Within HSEsol, Ti2WAl2 [C2/m] is found to have a DOS near EF (about ±0.2 eV) of 0.471 states/eV per atom.
Within r2SCAN, PtAlIn [P4/nmm] (+2.25% strain applied along the [100] axis) is found to have a volume of 19.6 A^3/atom.
AuInSTe [R3m] was studied in WC (remark: doubtful), where its average vF equals 3.829 10⁵ m/s.
Sr2IrRhZn4 [Amm2] was studied in HSE06, where its volume equals 21.8 A^3/atom.
InGa5P2As4 [P3m1] was studied in PBEsol, where its volume equals 22.6 A^3/atom.
Within HSE06+D3(BJ), C4H3Cl2NS [P21/c] (under an applied pressure of 1.5 GPa) (remark: without LO-TO splitting) is found to have a highest Γ-point phonon frequency of 3274 cm-1.
GaPdMn2N [P4/mmm] was studied in PET-OMat-S (machine-learned potential) (remark: not the ground state), where its arithmetic mean of the Voigt and Reuss shear moduli equals 36.42 GPa, its modulus of elasticity (Hill average) equals 95.91 GPa, its elastic constant C11 equals 144.6 GPa, its elastic constant C12 equals 38.60 GPa, its elastic constant C13 equals 70.13 GPa and its elastic constant C33 equals 142.2 GPa.
Within PBEsol+SOC, Sr2Pt3Sb4 [P-4m2] is found to have a DOS near EF (about ±0.2 eV) of 0.446 states/eV per atom.
Within MEAM (force field), Co7Pd [P-6m2] is found to have a lowest Γ-point phonon frequency excluding acoustic modes (imaginary reported as negative) of 127.9 cm-1.
In2Te2ClBr [Cm] was studied in revM06, where its computed lowest direct bandgap equals 3.989 eV.
Within HSE06, TaMn4Au [F-43m] (remark: doubtful) is found to have a speed of sound (longitudinal, polycrystalline) of 4.138 km s⁻¹, a speed of sound (shear waves, polycrystal) of 2.407 km s⁻¹ and a Debye temperature from elastic wave velocities of 312.1 K.
Within r²SCAN+rVV10, TaPt5 [C2/m] is found to have a DOS near EF (about ±0.2 eV) of 0.612 states/eV per atom.